{"compound": "In5P2Bi2Sb", "space_group": "C2", "system": "+1.5% biaxial strain in the (001) plane, other dimensions held", "method": "r2SCAN", "strain energy per atom [meV atom⁻¹]": 4.698, "half-trace of the in-plane stress tensor (compression negative) [GPa]": 1.506}
{"compound": "CrIr4 intermetallic", "space_group": "I4/m, no. 87", "method": "MS0", "density of states within about 0.2 eV of the Fermi energy [states/eV per atom]": 0.892}